Calculated properties

| Compound | Symmetry | System | Method | V/N [Å³ per atom] |
|---|---|---|---|---|
| HfZr2TiO8 | Cm | at 8 GPa | DFT (PBE) | 13.2 |